α-cristobalite SiO₂(101) surface with 4.9 Cl atoms per nm², reaction MoOCl4 → MoOCl4(Cl)* (in which the surface's Si-Cl bond parts, with what it took from the surface in brackets), 1.63 nm² supercell
functional: r2SCAN+rVV10
interatomic distance across the newly formed O–Si bond in the relaxed product: 1.64 Å